Calculated properties

When MgS2O7 (P-1) is calculated with hybrid DFT (HSE06), the theoretical smallest direct gap is 7.87 eV.
We ran DFT (r2SCAN) on Gd2RuGa4Sn2 intermetallic (I4/mmm) and found that its G-modulus is 38 GPa and its elastic modulus (E) is 99 GPa.
When cesium cerium oxide (Cs2CeO3) (Cmc21) is calculated with DFT (r2SCAN), the position of the hole polaron level relative to the valence band edge is 1.24 eV and the hole self-trapping energy is 0.51 eV.
We ran DFT (r2SCAN) on t-Fe3B (I-4) and found that its net spin moment is 1.8 μ_B/atom.